Computed values

- H-saturated Si(100)-(2×1) dimer surface, one H per dimer atom, reaction Si-H* + MoCl5 → Si-Cl* + MoHCl4 (ligand's swap with surface hydrogen), A = 1.18 nm² per surface cell: transition-state theory on HSE06-D3(BJ)//r2SCAN+rVV10 (remark: not checked against measurements) decadic logarithm of the rate per available site in 1/s, from the gas phase over the barrier, at 1 Torr and 200 °C 2.6, decadic logarithm of the rate per available site in 1/s, from the gas phase over the barrier, at 1 Torr and 300 °C 2.2, decadic logarithm of the rate per available site in 1/s, from the gas phase over the barrier, at 1 Torr and 400 °C 1.9, log10 of the rate constant in s⁻¹ from the adsorbed state at 100 °C 2.8, log10 of the rate constant in s⁻¹ from the adsorbed state at 200 °C 4.8, log10 of the rate constant in s⁻¹ from the adsorbed state at 300 °C 6.1